First-principles data

compound, space group, system, method, remark, result
Pb5SSe4, I4/m, "(001) surface, 12.1 Å film", r2SCAN, -, ionization potential 4.63 eV
YRh4B4, P42/nmc, "Al substituting for B, 1 in 16", PBEsol, -, density of states within about 0.4 eV of the Fermi level 0.402 states/eV per atom
Cu2HgSnS3Te, Cm, "Se_{S} center (site 2 of 2), 1-in-12 replacement", BEEF-vdW, doubtful: it includes the strain energy of another functional's geometry, substitution energy 0.09 eV
Cu3Al, P6_3/mmc, "(10-10) face, 8.9-Å-thick slab", vdW-DF-C09, doubtful, work function 4.42 eV
delafossite PdCoO2, -, "Ru_{Pd} center, 1-in-7 replacement", PBEsol, "doubtful: differences from other cells or methods may come from unequal k-meshes, smearings or other settings", largest spin moment on one atom 0.525 μB
Hf2Ti5N7, R-3m, "Pb_{Ti} center (site 3 of 3), x_Pb = 6.67%", HISS, doubtful: the cell isn't fully relaxed, density of states within about 0.4 eV of the Fermi level 0.220 states/eV per atom
Ni5PdSi3, Amm2, -, HSEsol, -, calculated band gap 0.00 eV
Ti4SnTe8, R-3m, "Sb substituting for Te (4-fold site), 1 in 16", HSE06, -, calculated gap between filled and empty levels 0.000 eV
copper germanium telluride, Imm2, "(010) face, 6.3-Å-thick slab", r2SCAN, -, calculated band gap 0.00 eV
Mg2Cd3S5, I-4m2, "(100) face, 8.2-Å-thick slab", r2SCAN, -, surface energy 0.54 J/m²
Cu3In, I4/mmm, -, mBEEF, doubtful: it includes the strain energy of another functional's geometry, formation energy -0.01 eV per atom
MoIr2Co, Amm2, "neutral V_{Co} center, 32-atom simulation cell, with respect to the elemental phases", r2SCAN, doubtful, formation energy 1.96 eV
NiHfAs2, Pnma, -, r2SCAN+rVV10, -, density of states within about 0.4 eV of the Fermi level 0.452 states/eV per atom
Zr2Ta2MoC5, Cm, "P_{C} center (next to 6 Ta), 1-in-15 replacement", HSE06, -, substitution energy 1.31 eV
MgZrRuRh, F-43m, "(110) face, 8.9-Å-thick slab", HSE03, doubtful: it includes the strain energy of another functional's geometry, surface energy 2.03 J/m²
CsC, Pnma, "P substituting for C (6-fold site), 1 in 16", HSE06, -, calculated widest gap near the Fermi level 2.233 eV; calculated gap between filled and empty levels 1.097 eV; net spin moment of the cell 1 μB; largest spin moment on one atom 0.255 μB
YSc2N3, P2_1/m, -, HISS, -, calculated band gap 1.51 eV
Hf2SnSe6, C2/m, "sheet, 1 layer", HSE06+D3, -, ionization potential 6.36 eV
Sc3O, R-3c, "(10-10) surface, 4.8 Å film", SG4, -, density of states within about 0.2 eV of the Fermi level 1.364 states/eV per atom
Be2SSe, P-4m2, "As_{S} center, 1-in-16 replacement", LDA, "doubtful: the moment doesn't fit the electron count, so bands are partly filled on this k-mesh", net spin moment of the cell 0.752 μB; largest spin moment on one atom 0.185 μB
TiV2Mn, Immm, "(100) face, 5.8-Å-thick slab", r2SCAN, doubtful, surface energy 2.21 J/m²
Cs4Na2Li2Te3Se, Fmm2, -, PET-OMat-S+D3(BJ) (machine-learned potential), -, transverse speed of sound in a polycrystal 1.427 km/s; elastic Debye temperature 144.8 K
In4GaAlN6, R3, "O_{N} center (next to 4 In), 1-in-12 replacement", vdW-DF-cx, -, calculated gap between filled and empty levels 0.000 eV
YScSn, P4/nmm, "(101) face, 7.7-Å-thick slab", BEEF-vdW, -, work function 2.80 eV
TiMo3S7Se, Pm, "Cl_{S} center (site 6 of 7), 1-in-28 replacement", r2SCAN+D3(BJ)-ATM, -, substitution energy -0.97 eV
Mg3Y3Au2Cu, P-62m, "(10-10) face, 19.6-Å-thick slab", SCAN+rVV10, doubtful: it includes the strain energy of another functional's geometry, surface energy 1.51 J/m²
Cs2PdAuO4, Amm2, "(010) face, 13.0-Å-thick slab", r2SCAN, -, mean distance to the nearest neighbour 2.220 Å; distance between the film's outermost nuclei 10.34 Å; shortest distance between two atoms 1.973 Å
NbMoCu2Al8, P312, "neutral Al vacancy (next to 6 Al, 3 Cu and 3 Nb), 36-atom cell, from the pure elements", r2SCAN, -, formation energy 0.90 eV
MnFe7, I4/mmm, "(100) face, 9.9-Å-thick slab", BEEF-vdW, -, calculated band gap 0.00 eV
tetragonal barium tungstate, -, "Na_{W} center, 1-in-8 replacement", r2SCANh, -, calculated widest gap near the Fermi level 2.240 eV; calculated gap between filled and empty levels 0.000 eV; net spin moment of the cell 5 μB; largest spin moment on one atom 0.894 μB
Sr2CoTcO6, I4/m, "(100) face, 5.5-Å-thick slab", r2SCAN, not the ground state, mean distance to the nearest neighbour 1.937 Å; distance between the film's outermost nuclei 5.333 Å; shortest distance between two atoms 1.735 Å
1T-niobium disulphide, -, "Se_{S} center, 1-in-18 replacement", rVV10, -, density of states within about 0.4 eV of the Fermi level 0.554 states/eV per atom